Computed values

Q: What does DFT (r2SCAN) give for the (11-20) surface plane of rhombohedral PrMg2Ni8Pd (R-3m)?
A: The surface formation energy is 1.8 J m⁻².

Q: What does DFT (r2SCAN) give for trigonal Ta4W2Mo3 (P-3m1)?
A: The compression modulus is 252 GPa.

Task: estimate the DFT (r2SCAN) result for Nd3Mg4Ga4 (Immm).
Answer: average volume per atom 23 Å³ per atom

Q: What does DFT (r2SCAN) give for triclinic RhZr7Ge8O32 (P1)?
A: The enthalpy of formation is -2.6 eV/atom.